Calculated properties

Calculations on Pt₂VNb in No. 123 with HSE06 hybrid DFT yield a density of states within about 0.2 eV of the Fermi level of 0.356 states/eV per atom, a mean Fermi velocity of 7.239 10⁵ m/s, a shear modulus (Hill average) of 142.2 GPa, a Young's modulus (Hill average) of 361.7 GPa, an elastic constant C11 of 382.0 GPa and an elastic constant C12 of 255.6 GPa. With PET-MAD-S 1.6 (machine-learned potential), we obtain for Zr3WIn2C2 in P3m1 an elastic constant C44 of 81.13 GPa, a Poisson's ratio (Hill average) of 0.229, a longitudinal speed of sound in a polycrystal of 5.120 km/s, a transverse speed of sound in a polycrystal of 3.036 km/s and an elastic Debye temperature of 387.1 K.